Computed values

formula, space group, method, remark, result
orthorhombic ordered SnSe0.5Te0.5, Pmn2_1, GW (G0W0 from HSE06), -, theoretical band gap E_g 0.8 eV
tetragonal Ti4PdCu, I422, PBEsol, -, theoretical band gap E_g 0.0 eV
monoclinic RuPN, Cm, r2SCAN, doubtful, formation enthalpy -0.2 eV per atom
trigonal CaBiPO6, P312, SevenNet-0 (machine-learned potential), -, bulk modulus B 107 GPa